We ran DFT-r2SCAN on orthorhombic RhNiCrMo (Pmmm) and found that its plasma frequency is 5.13 eV, its rms Fermi velocity is 4.40 ×10⁵ m/s, its resistivity times mean free path is 9.15 ×10⁻¹⁶ Ω m², its lowest plasma frequency is 4.63 eV, its highest plasma frequency is 5.65 eV and its resistivity times mean free path along best axis is 8.17 ×10⁻¹⁶ Ω m².

We ran DFT-r2SCAN on rhombohedral Pt₆Ba₂SiP (R-3m) and found that its plasma frequency is 3.58 eV, its rms Fermi velocity is 5.27 ×10⁵ m/s, its resistivity times mean free path is 21.6 ×10⁻¹⁶ Ω m², its lowest plasma frequency is 2.23 eV, its highest plasma frequency is 4.09 eV and its resistivity times mean free path along best axis is 16.8 ×10⁻¹⁶ Ω m².

When LaMg4 (I4/m) is calculated with DFT-r2SCAN, the plasma frequency is 3.08 eV, the rms Fermi velocity is 4.46 ×10⁵ m/s, the resistivity times mean free path is 25.3 ×10⁻¹⁶ Ω m², the lowest plasma frequency is 2.94 eV, the highest plasma frequency is 3.36 eV and the resistivity times mean free path along best axis is 22.4 ×10⁻¹⁶ Ω m².

We ran DFT-r2SCAN on Sr2Ru2Ge2N (C2/m) and found that its plasma frequency is 3.32 eV, its rms Fermi velocity is 4.73 ×10⁵ m/s, its resistivity times mean free path is 23.2 ×10⁻¹⁶ Ω m², its lowest plasma frequency is 1.87 eV, its highest plasma frequency is 4.63 eV and its resistivity times mean free path along best axis is 12.5 ×10⁻¹⁶ Ω m².